Computed values

Calculations on BaNiMo2O8 in R-3 with r²SCAN+U yield an electron effective mass for density of states calculations of 11 m_0, a CB effective density of states at 300 K of 9.6e+20 cm⁻³, a gap to the next-higher conduction band in the same spin channel of 0.03 eV, an energy of the opposite-spin conduction band minimum above the CBM of 0.21 eV, a valence-band hole effective mass of 5.6 m_0 and a hole density-of-states effective mass of 6.2 m_0.